First-principles data

With harmonic transition-state theory on rev-vdW-DF2, we obtain for the reaction Ir(MeCp)(chd)* → Ir(cyclo[C(CH2)CHCHCHCH])(chd)* + H* on Ir(100) (chd: 1,3-cyclohexadiene) (remark: this method missed its lab check on barriers; an adsorbate's ring lies on the surface, and has nearly left its metal) a log10 of the forward rate constant in s⁻¹ (200 °C) of 5.8, a log10 of the forward rate constant in s⁻¹ (300 °C) of 7.0, a log10 of the forward rate constant in s⁻¹ (400 °C) of 7.9 and a log10 of the backward rate constant in s⁻¹ (300 °C, per site at unit coverages) of -6.6.
With harmonic transition-state theory on rev-vdW-DF2, we obtain for the reaction Mo(CH2CHCHCH2)(CH2CHCCH2)* → Mo(CH2CHCHCH2)* + CH2CHCCH2* on Mo(110) precovered with 8.0 O per nm² (1.12 nm² cell) (remark: this method missed its lab check on clean surfaces' barriers; the layer rearranges into a higher form than its reference, and a lower one may exist; DFT didn't follow the whole path) a log10 of the forward rate constant in s⁻¹ (200 °C) of -0.5, a log10 of the forward rate constant in s⁻¹ (300 °C) of 1.9, a log10 of the forward rate constant in s⁻¹ (400 °C) of 3.6 and a log10 of the backward rate constant in s⁻¹ (300 °C, per site at unit coverages) of 1.6.
With harmonic transition-state theory on RPBE//rev-vdW-DF2, we obtain for the step Ru(acac)2(CO)<sub>2</sub>* → Ru(CH<sub>3</sub>C(O)CHC(CH<sub>2</sub>)O)(acac)(CO)<sub>2</sub>* + H* on the (0001) face of ruthenium precovered by 13.2 Al atoms per nm² (1.59 nm² cell, acac: acetylacetonate) (remark: the surface itself rearranges; the search may have missed a lower arrangement of the layer; may be too fast, as any rise to the separated fragments isn't counted) a log10 of the forward rate constant in s⁻¹ (200 °C) of 0.3, a log10 of the forward rate constant in s⁻¹ (300 °C) of 2.6, a log10 of the forward rate constant in s⁻¹ (400 °C) of 4.3 and a log10 of the reaction probability per collision from the gas (300 °C) of -19.6.